Computed values

Crystal; Space group; Case; Functional; Remark; Log10 of the vacancies per host atom needed to trap half of the N (100 °C); Log10 of the vacancies per host atom needed to trap half of the N (400 °C); Log10 of the vacancies per host atom needed to trap half of the N (800 °C)
V2AlC; P63/mmc; N trapped at a vacancy of Al; r2SCAN+rVV10 on rescaled r2SCAN geometries; not checked against measurements; -4.6; -3.1; -2.5